Computed values

With DFT-HSE06, we obtain for monoclinic K3SiS3 in No. 12 a volume of 27.9 Å³/atom.

Calculations on LiInHfZrS6 in C2/c with r2SCAN+rVV10 yield a volume of 21.5 Å³/atom.

With r2SCAN+rVV10, we obtain for tetragonal Rb2MgSnS4 in No. 121 a volume of 26.4 Å³/atom.

Calculations on orthorhombic W3MoC4 in No. 42 with DFT-r2SCAN yield a volume of 10.4 Å³/atom.

With DFT-r2SCAN, we obtain for cubic CuGe2 in No. 225 a volume of 16.9 Å³/atom.

Calculations on cubic Li3OF in No. 221 with DFT-r2SCAN yield a volume of 8.6 Å³/atom.

With r2SCAN+rVV10, we obtain for tetragonal Li2CdGeSe4 in No. 121 a volume of 24.1 Å³/atom.

Calculations on tetragonal Pb16PdZr3Ti12O48 in No. 99 with r2SCANh yield a volume of 13.1 Å³/atom.

Calculations on Hf2Sn3O10 in Cmmm with DFT-HSE06 yield a volume of 12.3 Å³/atom.

Calculations on hexagonal V17B36 in No. 191 (ISPIN = 1) with DFT-r2SCAN yield a volume of 7.8 Å³/atom.

With DFT-r2SCAN, we obtain for tetragonal ZrPdP2 in No. 129 a volume of 16.0 Å³/atom.

Calculations on tetragonal Zr2OsPd2Tl2 in No. 139 with DFT-r2SCAN yield a volume of 20.0 Å³/atom.

Calculations on hexagonal LuV17B36 in No. 191 with DFT-r2SCAN yield a volume of 7.9 Å³/atom.

Calculations on tetragonal InAlP2 in No. 92 with r2SCAN+rVV10 yield a volume of 23.9 Å³/atom.

With r2SCAN+rVV10, we obtain for KLiY2Ge2S6 in R-3 a volume of 24.2 Å³/atom.

With HSEsol, we obtain for monoclinic KMg16Zn15Te31Br in No. 8 a volume of 31.0 Å³/atom.